Computed values

When the reaction Ga(C2H5)3(g) → Ga(C2H5)2* + C2H5* (dissociative adsorption; Ga(C2H5)2 goes to the Sb atom and C2H5 to the Al atom) at two bonded surface atoms (bare Al and bare Sb) on clean (110) surface of AlSb (1.61 nm² surface cell) is calculated with r2SCAN+rVV10, the net Bader charge of the reacting Sb atom at the saddle point is -1.62 e, the net Bader charge of the reacting Al atom at the saddle point is 1.96 e, the net Bader charge of the reacting Ga atom at the saddle point is 1.10 e and the net Bader charge of the reacting C atom at the saddle point is -0.74 e.
When the reaction PH3(g) → PH2* + H* (dissociative adsorption; PH2 goes to the Ga atom and H to the Sb atom) at two bonded surface atoms (bare Ga and bare Sb) on clean (110) surface of GaSb (1.58 nm² surface cell) is calculated with r2SCAN+rVV10, the net Bader charge of the reacting Sb atom at the saddle point is -0.18 e, the net Bader charge of the reacting Ga atom at the saddle point is 0.49 e, the net Bader charge of the reacting P atom at the saddle point is 0.83 e and the net Bader charge of the reacting H atom at the saddle point is -0.21 e.